compound & space group & system & theory & result & experiment \\
\hline
L12 Pt₃Zn & Pm3̄m & - & r²SCANh & calculated density 18.42 g/cm^3; energy relative to competing phases -4 meV per atom & - \\
Li2Cu3Ga & R-3m & - & r2SCAN & calculated density 5.48 g/cm^3; energy relative to competing phases -2 meV per atom; cohesive energy 3.12 eV per atom; electronic DOS g(EF) 0.25 per eV per atom & - \\
EuZnIn₃ & I4mm & - & r²SCAN+rVV10 & calculated density 7.58 g/cm^3; energy relative to competing phases 6 meV per atom; cohesive energy 2.83 eV per atom; electronic DOS g(EF) 0.34 per eV per atom & - \\
Na₂Nb₄O₁₁ & Cc & - & r2SCAN & calculated density 4.77 g/cm^3; energy relative to competing phases 6 meV per atom; cohesive energy 6.29 eV per atom & Na2Nb4O11 (C2/c): density 4.75 g/cm³ (directly measured density) \\
W₁₅FeB₁₆ & C2 & - & r2SCAN & calculated density 15.11 g/cm^3; energy relative to competing phases 25 meV per atom; cohesive energy 7.33 eV per atom; electronic DOS g(EF) 0.35 per eV per atom & - \\
Ca₃V₁₀O₂₅ & P1 & - & r²SCAN+U & calculated density 3.56 g/cm^3; energy relative to competing phases 56 meV per atom & - \\
NdScO3 & Pnma & - & r2SCAN & calculated density 6.08 g/cm^3; energy relative to competing phases -47 meV per atom & density 6.122 g/cm³ (perovskite, from unit-cell volume) \\
Nb₃Mo & Fm3̄m & - & r2SCAN & calculated density 9.00 g/cm^3; energy relative to competing phases 21 meV per atom; cohesive energy 6.29 eV per atom; electronic DOS g(EF) 1.08 per eV per atom & - \\
BaP₈ & P1̄ & - & r²SCAN+rVV10 & calculated density 3.22 g/cm^3; energy relative to competing phases -3 meV per atom; cohesive energy 3.81 eV per atom & - \\
BiIn₂Se₄I & Pnma & - & r²SCAN+rVV10 & calculated density 6.19 g/cm^3; energy relative to competing phases -1 meV per atom; cohesive energy 3.12 eV per atom & - \\
VFeCoSi & F4̄3m & - & r2SCAN & calculated density 7.28 g/cm^3; energy relative to competing phases 31 meV per atom; cohesive energy 5.09 eV per atom; electronic DOS g(EF) 0.28 per eV per atom & - \\
ErNiSi & Pnma & - & r2SCAN & calculated density 8.57 g/cm^3; energy relative to competing phases -29 meV per atom; electronic DOS g(EF) 0.53 per eV per atom & - \\
Ti5In2Sb & I4/mmm & - & r2SCAN & calculated density 6.70 g/cm^3; energy relative to competing phases 8 meV per atom; cohesive energy 4.19 eV per atom; electronic DOS g(EF) 0.80 per eV per atom & - \\
Hf₆ON₂ & P3̄1m & - & r²SCAN+rVV10 & calculated density 13.58 g/cm^3; energy relative to competing phases 34 meV per atom; cohesive energy 7.41 eV per atom; electronic DOS g(EF) 0.64 per eV per atom & - \\
Hg5Te4S & P3m1 & - & r²SCAN+rVV10 & calculated density 7.81 g/cm^3; energy relative to competing phases 41 meV per atom; cohesive energy 1.82 eV per atom; electronic DOS g(EF) 0.03 per eV per atom & - \\
ordered Mg₁.₅Zn₀.₅Au & Cmmm & - & r2SCAN & calculated density 8.45 g/cm^3; energy relative to competing phases 28 meV per atom; cohesive energy 2.69 eV per atom; electronic DOS g(EF) 0.27 per eV per atom & - \\
tetradymite-type Sb₂Te₂Se & R3̄m & - & vdW-DF3-opt2 & calculated density 6.25 g/cm^3; energy relative to competing phases -10 meV per atom & - \\
Ag₂SiP₂ & I4̄2d & - & r2SCAN & calculated density 5.40 g/cm^3; energy relative to competing phases 213 meV per atom; cohesive energy 3.34 eV per atom & - \\
monoclinic LaCu₆ & - & - & r2SCAN & calculated density 8.28 g/cm^3; energy relative to competing phases 11 meV per atom; cohesive energy 4.01 eV per atom; electronic DOS g(EF) 0.42 per eV per atom & - \\
Ti₃Si & P4₂/n & no spin & r2SCAN & calculated density 4.39 g/cm^3; cohesive energy 5.20 eV per atom; electronic DOS g(EF) 0.983 per eV per atom & - \\
Cu₂HfGa & Fm3̄m & - & r²SCANh & calculated density 10.77 g/cm^3; energy relative to competing phases 68 meV per atom & - \\
LaLuTe₆ & Amm2 & - & r²SCAN+rVV10 & calculated density 7.30 g/cm^3; energy relative to competing phases 28 meV per atom; cohesive energy 4.06 eV per atom; electronic DOS g(EF) 0.20 per eV per atom & - \\
HgN₃ (mercurous azide) & P2₁/c & - & r²SCAN+rVV10 & calculated density 6.39 g/cm^3; energy relative to competing phases 567 meV per atom; cohesive energy 3.25 eV per atom & - \\
MgSnF₄ & C2 & - & rev-vdW-DF2 & calculated density 4.25 g/cm^3; energy relative to competing phases 41 meV per atom & - \\